| crystal | case | functional | remark | average distance from Br to its nearest neighbors [Å] | displacement of the Br atom from its ideal lattice site [Å] | average distance from the original host atom to its nearest neighbors before substitution [Å] |
|---|---|---|---|---|---|---|
| 2H-WSe2 (P63/mmc) with Br on 2.08% of the Se sites (6.7×10²⁰ cm⁻³) | bulk layered crystal, periodic array of neutral dopants, at the undoped r2SCAN+rVV10 lattice, site symmetry 3m | r²SCAN+rVV10 | not checked against measurements | 2.622 | 0.09 | 2.533 |